Simulation summary

Ti2Ni2GeSi (Pmc21) / r²SCAN / lattice parameter a 3.679 Å / cell length b 7.036 Å / lattice parameter c 6.180 Å / mass per unit volume 6.514 g/cm3 / average nearest-neighbor distance 2.405 Å / minimum distance between any two atoms 2.282 Å
Co5GeSi4 (P4/m) / PBEsol / min. optical phonon freq. at Γ (imag. as negative) 89.56 cm-1
Pb2MgS2Se (P3m1, No. 156) / PET-OMat-S (machine-learned potential) / K0 53 GPa
WBe12 (I4/mmm, No. 139) / revTPSS / density of states within about 0.4 eV of the Fermi energy 0.150 states/eV per atom
ordered Sr0.75Ca0.25Rh2 (Cm, No. 8) / r²SCAN (remark: doubtful: the average over energy may be far from the value at the Fermi level itself, and can even change the other way) / density of states within about 0.4 eV of the Fermi energy 1.024 states/eV per atom
Ni2PdSe2 (C2/m, No. 12), Mg dopant on a Ni site (Mg_Ni), on 1 of 16 sublattice sites / PBEsol / density of states within about 0.4 eV of the Fermi energy 0.714 states/eV per atom
Cu2Y2O5 (C2/m, No. 12), (100) surface, 5.7 Å thick / PBEsol / calculated electronic band gap 0.00 eV
Bi2Ca3NaH (Immm, No. 71) / mBEEF / calculated smallest direct gap 1.475 eV
Cd3Zn3S4Se2 (P-4m2) / HISS / calculated largest energy gap near the Fermi level 2.678 eV / calculated electronic gap between occupied and empty levels 2.678 eV
ordered Ba0.75Ca0.25 (C2/m, No. 12), neutral Ca-on-Ba antisite defect (Ca_Ba) (site 1 of 3), calculated in a cell of 32 atoms / PBEsol / density of states within about 0.4 eV of the Fermi energy 1.742 states/eV per atom
MnCoS3 (P2_1/m, No. 11), (100) surface, 17.0 Å thick / PBEsol+DMFT / calculated electronic band gap 0.00 eV
magnesium tetraboride (MgB4) (Pnma, No. 62), Se dopant on a B site (Se_B) (5-fold site), on 1 of 32 sublattice sites / PBEsol / lattice parameter a 5.558 Å / cell length b 4.433 Å / lattice parameter c 7.532 Å / mean dopant-site bond length (CN = 5) 2.289 Å / relative variation of the volume per atom 5.028 %
Sb2SSeTe (Cm, No. 8), 2D slab, 2-layer / HSE06+D3 / calculated electronic band gap 0.57 eV
NbMoS2Se2 (Pm), As substituting for Se (site 4 of 4), 1 in 8 / rev-vdW-DF2 (remark: doubtful: it includes the strain energy of another functional's geometry) / substitutional energy 1.55 eV
chalcopyrite cadmium silicon arsenide (I-42d, No. 122), vanadium dopant on a Cd site, on 1 of 8 sublattice sites / PBEsol+DMFT / max. long-lived d moment (PM state) 3.004 Bohr magnetons / maximum equal-time d-shell moment 3.191 Bohr magnetons
Sm3InN (Pm-3m) / PBEsol / lattice parameter a 4.912 Å; vs experiment: a = 4.908 Å (cubic)
Ir2Ti2La (I4/mmm, No. 139), neutral vacant Ti site (Va_Ti), calculated in a cell of 25 atoms / PBEsol / density of states within about 0.4 eV of the Fermi energy 0.895 states/eV per atom
Al2Zn2Fe3Mn (Fmmm, No. 69) / PET-OMat-S (machine-learned potential) (remark: doubtful: it relaxed to a cell whose proportions differ from the given one's by over 8%) / K0 116 GPa
Ni5Ge (C2/m, No. 12), (100) surface, 14.7 Å thick / PBEsol / E_vac − EF 4.60 eV
CuPt7 (Fm-3m, No. 225), Cd dopant on a Cu site (Cd_Cu), on 1 of 4 sublattice sites / PET-OMat-S (machine-learned potential) / substitutional energy -0.34 eV
Ti2Se3 (P2_1/m, No. 11), neutral Ti self-interstitial (Ti_i), calculated in a cell of 30 atoms / mBEEF / density of states within about 0.4 eV of the Fermi energy 0.713 states/eV per atom
WGe2 (I4/mmm), Mn substituting for Ge, 1 in 18 / PBEsol / lattice parameter a 3.298 Å / lattice parameter c 8.210 Å / mean dopant-site bond length (CN = 10) 2.688 Å / relative variation of the volume per atom -0.227 %
VYGe (P4/nmm, No. 129), (100) surface, 3.9 Å thick / r²SCAN (remark: doubtful) / magnetic moment per atom 0.44 μB per atom
CdZn5SSe5 (Cm), neutral Zn vacancy (site 4 of 5), 36-atom cell / HSE06 / calculated largest energy gap near the Fermi level 2.207 eV / calculated electronic gap between occupied and empty levels 0.000 eV